YScIn (P4/nmm)
functional: AM05
DOS within ~0.2 eV of EF: 1.497 states/eV per atom

ordered LaGa0.5Al0.5 (R3m)
functional: r2SCAN+D3(BJ)
DOS within ~0.2 eV of EF: 0.657 states/eV per atom
mean carrier speed at the Fermi energy: 3.695 10⁵ m/s
Hill shear modulus: 16.50 GPa
VRH Young's modulus: 42.48 GPa
elastic stiffness coefficient c11: 63.32 GPa
elastic stiffness coefficient c12: 11.45 GPa

α-Sr2VO4 (I4/mmm), +2.4% biaxial strain in the (100) plane, other dimensions held
functional: PBEsol
DOS within ~0.2 eV of EF: 0.347 states/eV per atom
electron spin polarization in an energy window around EF: 83.49 %
maximum local spin moment: 0.641 μB
E(ε) − E(0): 14.72 meV per atom
average in-plane normal stress (+ tensile, − compressive): 7.109 GPa

BaPdZnGa (R3m)
functional: r2SCAN+SOC
DOS within ~0.2 eV of EF: 0.492 states/eV per atom
mean carrier speed at the Fermi energy: 5.847 10⁵ m/s